MACE-MPA-0 (machine-learned potential) gives CuSO4 in I-4 (on the lattice of AgSO4) (remark: doubtful: it relaxed to a cell whose proportions differ from the given one's by over 8%) a lowest zone-centre optic mode frequency (negative when imaginary) of 114.3 cm⁻¹.
HSE06 gives ScNi₄Cu in F-43m, no. 216 a lowest zone-centre optic mode frequency (negative when imaginary) of 121.6 cm⁻¹.
B3LYP gives NiAs-type baria (uniaxial strain ∥ [1-100]: +1.2%) a lowest zone-centre optic mode frequency (negative when imaginary) of 72.51 cm⁻¹.
HSE06 predicts that WRuN₂ in P3m1, no. 156 (remark: doubtful: it relaxed to a cell whose proportions differ from the given one's by over 8%) has a lowest zone-centre optic mode frequency (negative when imaginary) of 105.9 cm⁻¹.
SevenNet-0 (machine-learned potential) gives ReRh₂ in Cmcm, no. 63 (-2% (010) biaxial strain) a lowest zone-centre optic mode frequency (negative when imaginary) of 29.70 cm⁻¹.
r²SCAN predicts that Ce₃AlN in Pm-3m, no. 221 (remark: doubtful) has a lowest zone-centre optic mode frequency (negative when imaginary) of 92.38 cm⁻¹.
HSE06 gives YNiHgGe₂ in I-4m2, no. 119 (+0.75% (001) biaxial strain) a lowest zone-centre optic mode frequency (negative when imaginary) of 25.80 cm⁻¹.
PET-OMAD-S (machine-learned potential) gives SrGaSn₃ in I4mm, no. 107 (remark: doubtful: this method may have relaxed the cell to another structure than the given one) a lowest zone-centre optic mode frequency (negative when imaginary) of 36.00 cm⁻¹.